| Formula | Space group | Case | Theory | Remark | Result |
|---|---|---|---|---|---|
| Be₂HfF₈ | P4/nnc | - | r²SCAN0 | - | formation energy -3.85 eV per atom |
| R3̄c AlF₃ (011̄2)/R3̄c TeO₃ (011̄2) heterojunction | - | - | r²SCAN+rVV10 with HSE06 band edges | - | valence offset (film less substrate) -1.59 eV; conduction offset (film less substrate) 6.01 eV |
| Fm3̄m SnF₃ (111)/P4₂/nmc HfO₂ (101) heterojunction | - | - | r²SCAN+rVV10 with HSE06 band edges | - | valence offset (film less substrate) 0.470 eV; conduction offset (film less substrate) -1.86 eV |
| Pm3̄m ScPt (111) with a P6₃/mmc Co (101̄1) overlayer | - | - | r²SCAN+rVV10 | - | work of separation 3.33 J/m²; shortest distance across 2.48 Å; contact potential 0.555 eV |
| P4̄m2 AlInP₂ (100) [zincblende (110)] with a Pnma CaTiO₃ (001) overlayer | - | - | r²SCAN+rVV10 | - | work of separation 1.74 J/m²; shortest distance across 1.81 Å; interface dipole -2.46 eV |
| HgGe₂O₅ | C2/c | - | an estimate of the branch point (r²SCAN) | - | height of the branch point above the valence-band top 2.49 eV |
| I4/mmm La₂BiO₂ (101)/P4̄m2 Ga₂AsP (001) [zincblende (100)] stack | - | - | r²SCAN+rVV10 with HSE06 band edges | this method failed a lab check: a barrier's change between two metals on one substrate | electron barrier 1.03 eV; hole barrier 0.728 eV |
| monolayer SnSe contacted by Bi (011̄2) | - | - | r²SCAN+rVV10 with HSE06 band edges | this method failed a lab check: a barrier's change between two contacts, against spectra | electron barrier 0.806 eV; hole barrier 0.739 eV |
| Ga₀.₁₂₅In₀.₈₇₅As/In₀.₂₅Al₀.₇₅As₀.₆₈₇₅Sb₀.₃₁₂₅ heterostructure on In₀.₃₇₅Al₀.₆₂₅As(001) | - | - | HSE06+SOC | - | electron barrier from the first layer into the second 1.05 eV; hole barrier from the first layer into the second 0.0948 eV; theoretical first layer's gap 0.376 eV; theoretical second layer's gap 1.52 eV |
| In₀.₆₈₇₅Ga₀.₃₁₂₅As₀.₈₁₂₅P₀.₁₈₇₅/Al₀.₇₅In₀.₂₅As heterostructure on InP(001) | - | - | HSE06+SOC | - | electron barrier from the first layer into the second 0.827 eV; hole barrier from the first layer into the second 0.266 eV; theoretical first layer's gap 0.660 eV; theoretical second layer's gap 1.75 eV |
| P6/mmm ZrB2(10-11) on Fm-3m Li3Sb(111) | - | - | r²SCAN+rVV10 with HSE06 band edges | this method failed a lab check: a barrier's change between two metals on one substrate | electron barrier 0.825 eV; hole barrier 0.204 eV |
| P-3m1 Ag2F(10-10) on I4/mmm SnF4(001) | - | - | r²SCAN+rVV10 with HSE06 band edges | this method failed a lab check: a barrier's change between two metals on one substrate | electron barrier -0.0118 eV; hole barrier 5.56 eV |
| W(110) on HfN(110) (rock salt structure) | - | - | r²SCAN+rVV10 | - | work of separation 4.34 J/m²; work of adhesion (at most twice the metal's surface energy) 4.34 J/m²; contact angle 83.7 degrees; spacing 2.23 Å |
| F4̄3m BeTe (100)/F4̄3m ZnTe (110) heterojunction | - | - | r²SCAN+rVV10 with HSE06 band edges | - | valence offset (film less substrate) 0.531 eV; conduction offset (film less substrate) 0.881 eV |
| Fm3̄m NaBr (100) with a P2₁3 RhSi (100) overlayer | - | - | r²SCAN+rVV10 | - | shortest distance across 2.98 Å; interface dipole 0.926 eV |
| Pm3̄m ScPt (110)/P4₂/mnm GeO₂ (100) stack | - | - | r²SCAN+rVV10 with HSE06 band edges | this method failed a lab check: a barrier's change between two metals on one substrate | electron barrier 0.151 eV; hole barrier 3.60 eV |
| ErHf₂Os₃ | P4/mmm | - | r2SCAN | 4f moments left out | net magnetic moment 0.00 μB per atom |
| Ba2BN2F | Pnma | - | r2SCAN | - | formation energy -1.97 eV per atom |
| F4̄3m InSb (111)A with a P6₃/mcm Nb₅N₆ (0001) overlayer | - | - | r²SCAN+rVV10 | - | shortest distance across 2.50 Å; interface dipole -0.295 eV |
| P4/nmm NdOCl (001)/I4mm Pb₂ZrTiO₆ (110) [perovskite (100)] heterojunction | - | - | r²SCAN+rVV10 with HSE06 band edges | 4f levels left out | valence offset (film less substrate) -2.74 eV |
| β-tellurium(VI) oxide | - | - | derived from HSE06 and from an estimate of the branch point (r²SCAN+rVV10) | - | shifted height of the branch point above the conduction-band bottom 0.60 eV |
| P3̄m1 CaMg₂As₂ (101̄1) with a Fm3̄m CaSe (100) overlayer | - | - | r²SCAN+rVV10 | - | work of separation 0.719 J/m²; shortest distance across 2.58 Å; interface dipole -0.191 eV |
| P4₂/mnm MgF₂ (110)/I4/mmm KrF₂ (101) heterojunction | - | - | r²SCAN+rVV10 with HSE06 band edges | - | valence offset (film less substrate) -0.157 eV; conduction offset (film less substrate) 4.83 eV |
| In₃Zr₄SnTe₄ | P4̄2m | - | r2SCAN | - | bulk modulus 87 GPa |
| Fm-3m LiF(100) on Fm-3m NiO(100) | - | - | r²SCAN+rVV10 | - | work of separation 1.58 J/m²; shortest distance across 2.03 Å; interface dipole -1.03 eV |
| P63/mmc Ti(0001) on Fddd Ag2SO4(001) | - | - | r²SCAN+rVV10 with HSE06 band edges | this method failed a lab check: a barrier's change between two metals on one substrate | electron barrier 0.571 eV; hole barrier 2.59 eV |
| Fm-3m NaF(100) on Fm-3m Mg2Sn(111), fit 3 | - | - | r²SCAN+rVV10 | - | work of separation 0.443 J/m²; shortest distance across 2.04 Å; interface dipole -1.70 eV |
| Pm3̄m SrTiO₃ (100) with an I4₁md TaAs (001) overlayer | - | - | r²SCAN+rVV10 | - | shortest distance across 2.12 Å; interface dipole 0.301 eV |
| beta-trisilicon tetranitride | P6₃/m | partner: Ag(111) | r²SCAN+rVV10 | - | work of adhesion to Ag(111) by r2SCAN+rVV10 1.56 J/m²; wetting ratio with Ag(111) by r2SCAN+rVV10 0.66; energy of the interface with Ag(111) by r2SCAN+rVV10 2.46 J/m² |
| Fm3̄m BaO (100)/Pm3̄m SrTiO₃ (100) heterojunction, coincidence cell 2 | - | - | r²SCAN+rVV10 with HSE06 band edges | - | valence offset (film less substrate) 0.447 eV; conduction offset (film less substrate) 0.339 eV |
| P4₂/nmc HfO₂ (100)/Pnna GeAsSe (001) heterojunction, coincidence cell 2 | - | - | r²SCAN+rVV10 with HSE06 band edges | - | valence offset (film less substrate) -1.17 eV; conduction offset (film less substrate) 2.85 eV |
| P3̄m1 CaMg₂As₂ (0001) with a Fm3̄m BaS (100) overlayer | - | - | r²SCAN+rVV10 | - | work of separation 0.572 J/m²; shortest distance across 2.65 Å; interface dipole -0.922 eV |